Computed values

In3HfF7 (space group Cm) by DFT-r2SCAN → formation energy per atom -2.82 eV per atom
cubic InAgLaCa (space group F-43m) by DFT-r2SCAN → formation energy per atom -0.48 eV per atom
monoclinic UBeCsS4 (space group P2_1/m) by r2SCAN+rVV10 → formation energy per atom -1.47 eV per atom
CdTeO3 (space group P21/c) by DFT-r2SCAN → formation energy per atom -1.24 eV per atom; vs measured: CdTeO3 (amorphous): formation enthalpy = -618 kJ/mol
triclinic GdKFr2F6 (space group P-1) by DFT-r2SCAN → formation energy per atom -3.52 eV per atom
orthorhombic Zn6Ni5Mn (space group Immm) by DFT-r2SCAN → formation energy per atom -0.23 eV per atom
Ti3Nb2Co2 (space group C2/m) by DFT-r2SCAN → formation energy per atom -0.11 eV per atom
La3Au4Al7 (space group C2/m) by DFT-r2SCAN → formation energy per atom -0.71 eV per atom
trigonal Bi2Na2Rb3Fr (space group P3m1) by r2SCAN+rVV10 → formation energy per atom -0.49 eV per atom
monoclinic Au2Ba6AsI3 (space group C2/m) by r2SCAN+rVV10 → formation energy per atom -1.35 eV per atom
triclinic BiLaCaBaO6 (space group P-1) by DFT-r2SCAN → formation energy per atom -2.56 eV per atom
tetragonal Rh9CoCr2 (space group P4/mmm) by DFT-r2SCAN → formation energy per atom -0.10 eV per atom
monoclinic C4H10N2 (space group P2_1/c) by r2SCAN+rVV10 → formation energy per atom -0.14 eV per atom
tetragonal Au2BaSi (space group I-42d) by DFT-r2SCAN → formation energy per atom -0.56 eV per atom
hexagonal TiYC2 (space group P6_3/mmc) by DFT-r2SCAN → formation energy per atom -0.65 eV per atom
RbVBP2O8(OH) (space group P21/c) by r2SCAN+U → formation energy per atom -2.48 eV per atom
monoclinic SnY6Ge2Te3 (space group C2/m) by r2SCAN+rVV10 → formation energy per atom -1.38 eV per atom
orthorhombic NiZr3P2 (space group Pnma) by DFT-r2SCAN → formation energy per atom -1.24 eV per atom
rhombohedral LaLi2KBr6 (space group R3) by r2SCAN+rVV10 → formation energy per atom -1.96 eV per atom
monoclinic V4KO10 (space group Cm) by r2SCAN+U → formation energy per atom -2.38 eV per atom
tetragonal InHf8 (space group I4/mmm) by DFT-r2SCAN → formation energy per atom -0.06 eV per atom
In3Ga2Bi (space group Pn-3m) by DFT-r2SCAN → formation energy per atom 0.08 eV per atom
tetragonal Sn2Cu2Th (space group P4/nmm) by DFT-r2SCAN → formation energy per atom -0.37 eV per atom
hexagonal GaZn2La (space group P6_3/mmc) by DFT-r2SCAN → formation energy per atom -0.46 eV per atom
monoclinic AuPt3B (space group C2/m) by DFT-r2SCAN → formation energy per atom -0.21 eV per atom
tetragonal AgTi2ZrC (space group P4/mmm) by DFT-r2SCAN → formation energy per atom -0.41 eV per atom
monoclinic WMgYNaO6 (space group P2_1) by DFT-r2SCAN → formation energy per atom -2.92 eV per atom
triclinic Al3Ca2O6F (space group P-1) by DFT-r2SCAN → formation energy per atom -3.43 eV per atom
monoclinic Mn3Na2Cl8 (space group C2/m) by r2SCAN+U → formation energy per atom -1.77 eV per atom
Tl2PbBr2F2 (space group I4/mmm) by r2SCAN+rVV10 → formation energy per atom -1.58 eV per atom
orthorhombic C8H12MnN2O4S (space group Pmc2_1) by r2SCAN+rVV10 → formation energy per atom -0.48 eV per atom
monoclinic PaCeCs2Se4 (space group P2/m) by r2SCAN+rVV10 → formation energy per atom -1.78 eV per atom